DFT results

elementary step CH3OH* → CH3O* + H* on the Ru(10-15) surface precovered by 1.2 chd nm⁻², 1.69 nm² cell, chd: 1,3-cyclohexadiene by RPBE//rev-vdW-DF2 (remark: any barrier to entering the layer is left out) => apparent activation energy relative to the gas-phase reactant 0.39 eV
CH3CH(CH3)OH* → CH3CH(CH3)O* + H* on Mo(110) precovered with 8.0 Cl/nm², 1.12 nm² cell by r²SCAN+rVV10//rev-vdW-DF2 (remark: the same calculation in rev-vdW-DF2 missed its lab check on clean surfaces' barriers; any barrier to entering the layer is left out) => apparent activation energy relative to the gas-phase reactant 0.11 eV
CH3CH2I(ads) → CH2CH2I(ads) + H(ads) on Ir(111) with 1.9 nm⁻² of preadsorbed hexafluoroacetylacetonate, 1.61 nm² cell, hfac: hexafluoroacetylacetonate by rev-vdW-DF2 (remark: this method missed its lab check on clean surfaces' barriers; any barrier to entering the layer is left out) => apparent activation energy relative to the gas-phase reactant -0.47 eV